Calculated properties

ωB97M-V/C-PCM//B3LYP-D4 run on Ga–O bond cleavage in Ga(OH)2(H2O)-OGa(OH)2(H2O) (a cluster model of Ga2O3) by F⁻ in aqueous solution, 3 extra explicit H2O, [etchant] = 1 M, incoming ligand coordinates to the metal first (remark: this method missed its lab check; includes the metal's uptake of water; the metal may hold too few waters; forms with a further bridge, which can be much lower, were left out) finished: ΔG_TS1 relative to the sum of the isolated reactants (Ga–F bond making, T = 25 °C) = -1.2 kJ/mol
LC-ωPBE-D3(BJ)/SMD//B3LYP-D4 run on the aqueous cleavage of the Hf-O bond of Hf(OH)3-OSi(OH)3 (a cluster model of a silicate of Hf) by HF, 3 further explicit waters, etchant at 1 mol/L, a path on which the metal first binds the new group (remark: this method missed its lab check; includes the metal's uptake of water; the metal may hold too few waters; forms with a further bridge, which can be much lower, were left out) finished: ΔG_TS1 relative to the sum of the isolated reactants (Hf–F bond making, T = 25 °C) = -15.7 kJ/mol, G(TS3, Hf-O breaking) − ΣG(isolated reactants) at 25 °C = -24.4 kJ/mol